Calculated properties

Task: estimate the r2SCAN+rVV10 result for a GaSb (100)/ZnSnAs2 (100) stack, coincidence cell 3.
Answer: shortest distance across 2.45 Å

Q: What does r2SCAN+rVV10 with HSE06 band edges give for a Ni3Ge (110) contact to cubic HfO2 (110) (remark: this method failed a lab check: a barrier's change between two metals on one substrate)?
A: The electron barrier is 2.05 eV and the hole barrier is 3.39 eV.

Task: estimate the r2SCAN+rVV10 with HSE06 band edges result for the Tm2O2S (0001)/Sr2Si (001) heterojunction (remark: 4f levels left out).
Answer: valence offset (film less substrate) -2.75 eV and conduction offset (film less substrate) 0.59 eV

Q: What does r2SCAN+rVV10 give for a MoC (11-20)/Ga7Te10 (01-12) stack?
A: The shortest distance across is 2.00 Å and the interface dipole is -0.50 eV.

Task: estimate the r2SCAN with hybrid band edges result for the amorphous P0.7Sc0.3O2.2/GaN heterojunction (remark: a learned potential made the glass; this method failed a lab check: barrier for electrons).
Answer: electron barrier 4.62 eV

Task: estimate the r2SCAN with HSE06 band edges result for OsO2 deposited on 4H-SiC (0001) (remark: this method failed its lab check).
Answer: electron barrier 1.40 eV and hole barrier 1.74 eV

Q: What does a dielectric-dependent hybrid with spin–orbit coupling give for SrSn0.75Ti0.25O3/PbTiO3, pseudomorphic on PbTiO3(001) (remark: this method failed a lab check: barrier for electrons)?
A: The electron barrier from the first layer into the second is -1.360 eV.

Task: estimate the r2SCAN with HSE06 band edges result for largely disordered W3Y on amorphous Al2O3 with 4.5 O/nm² between them (remark: a learned potential made the glass; doubtful).
Answer: hole barrier 4.524 eV

Task: estimate the r2SCAN+rVV10 with HSE06 band edges result for monolayer GeS on Pb(111) (remark: this method failed a lab check: a barrier's change between two contacts, against spectra).
Answer: electron barrier 0.824 eV and hole barrier 1.575 eV

Task: estimate the r2SCAN+rVV10 result for a LaSe (100)/LaSb (100) stack.
Answer: work of separation 0.80 J/m², shortest distance across 3.23 Å and contact potential -1.42 eV

Task: estimate the r2SCAN+rVV10 result for Cr(110) on MgWO4(−111) (wolframite structure) (remark: this method failed a lab check: a work of adhesion's change between two substrates).
Answer: work of separation 1.73 J/m², work of adhesion (at most twice the metal's surface energy) 1.73 J/m² and contact angle 117 degrees

Q: What does r2SCAN+rVV10 give for Pd5AlI2 (2L)?
A: The work of separation is 0.391 J/m², the shear stiffness is 29.5 GPa/nm and the gap between the layers' outermost nuclei is 2.708 Å.

Q: What does r²SCAN give for silver containing dissolved tin?
A: The slope of the stacking-fault energy is -1.361 mJ/m² per at.%, the stacking-fault energy of the pure metal is 18.212 mJ/m² and the volume added per dissolved atom is 5.849 Å³.

Q: What does r²SCAN give for As substituting for Ge at the NiGe(010)/Ge(001) interface (0.78×10¹⁴/cm²) (remark: the reference site may not be converged; an idealized interface; this method failed its lab check)?
A: The segregation energy (from the interior of Ge) is -0.68 eV and the segregation energy (from the interior of NiGe) is -0.24 eV.

Q: What does r2SCAN+rVV10 give for a Sc2O3 (100)/Sc4C3 (100) stack?
A: The work of separation is 2.84 J/m², the shortest distance across is 1.99 Å and the interface dipole is 0.61 eV.

Q: What does r2SCAN+rVV10 with HSE06 band edges give for monolayer ZrNCl on Ni(100) (remark: this method failed a lab check: a barrier's change between two contacts, against spectra)?
A: The electron barrier is 0.064 eV and the hole barrier is 2.817 eV.

Task: estimate the r2SCAN+rVV10 with HSE06 band edges result for ML InSe supported on Cu3Au (111) (remark: this method failed a lab check: a barrier's change between two contacts, against spectra).
Answer: electron barrier 0.288 eV and hole barrier 2.124 eV

Task: estimate the HSE06 with spin–orbit coupling result for GaPSb (43.75% Sb)/InAs, pseudomorphic on InP(001).
Answer: electron barrier from the first layer into the second -0.844 eV, hole barrier from the first layer into the second 0.122 eV, theoretical first layer's gap 1.040 eV and theoretical second layer's gap 0.319 eV

Q: What does a dielectric-dependent hybrid with spin–orbit coupling give for CaZr0.75Sn0.25O3/BaTiO3, pseudomorphic on BaTiO3(001) (remark: this method failed a lab check: barrier for electrons)?
A: The electron barrier from the first layer into the second is -2.405 eV.

Q: What does HSE06 with spin–orbit coupling give for Zn0.25Cd0.75S/ZnS0.75Se0.25 on GaAs(001)?
A: The electron barrier from the first layer into the second is 0.748 eV, the hole barrier from the first layer into the second is -0.312 eV, the theoretical first layer's gap is 2.288 eV and the theoretical second layer's gap is 2.725 eV.

Q: What does r2SCAN with HSE06 band edges give for CoPt deposited on 4H-SiC (0001) (remark: this method failed its lab check)?
A: The electron barrier is 1.81 eV and the hole barrier is 1.32 eV.

Q: What does r²SCAN give for an Al3Ag gate on amorphous HfO2 (remark: a learned potential made the glass; this method failed a lab check: effective work function on HfO₂)?
A: The effective work function is 3.475 eV.

Q: What does r2SCAN with HSE06 band edges give for Cr3Si on CdZnTe2(001) (remark: this method failed a lab check: a barrier's change between two contacts on one III–V crystal; this method failed a lab check: a barrier's change between two nitrides or other such compounds on Si or Ge)?
A: The electron barrier is 0.88 eV and the hole barrier is 0.59 eV.

Task: estimate the r2SCAN+rVV10 result for an AlB2-type YSi2 (10-11)/SnO2 (100) stack (remark: this method failed a lab check: work of separation).
Answer: work of separation 1.85 J/m²

Task: estimate the r2SCAN with HSE06 band edges result for CaSi on AlN(0001) (remark: this method failed its lab check).
Answer: electron barrier 1.22 eV and hole barrier 4.39 eV

Q: What does r2SCAN+rVV10 with HSE06 band edges give for Fm-3m SrTe(100) on I41/amd TiO2(112)?
A: The valence offset (film less substrate) is 3.07 eV and the conduction offset (film less substrate) is 1.68 eV.

Task: estimate the r2SCAN+rVV10 result for a Ti2N (111)/Ba3V2O8 (01-15) stack.
Answer: shortest distance across 1.90 Å and interface dipole 1.56 eV

Q: What does r2SCAN with HSE06 band edges give for a crystalline RuW gate on amorphous Al2O3 (remark: a learned potential made the glass; doubtful)?
A: The hole barrier is 3.993 eV.

Task: estimate the r2SCAN+rVV10 result for a triclinic HfZrO4 (001)/Nb (100) stack (remark: this method missed its lab check).
Answer: static permittivity of the film's bulk crystal along the normal 15.5 and electronic permittivity of the film's bulk crystal along the normal 4.53

Q: What does r2SCAN+rVV10 with HSE06 band edges give for the BaF2 (111)/BaAgSb (0001) heterojunction?
A: The valence offset (film less substrate) is -8.06 eV and the conduction offset (film less substrate) is 0.42 eV.

Q: What does r2SCAN+rVV10 give for a RuO2 (100)/TmNiSb (110) stack (remark: this method failed a lab check: work of separation)?
A: The work of separation is 3.12 J/m².

Q: What does r²SCAN give for Zr deposited on ZnS (001)?
A: The interface energy is -1.46 J/m².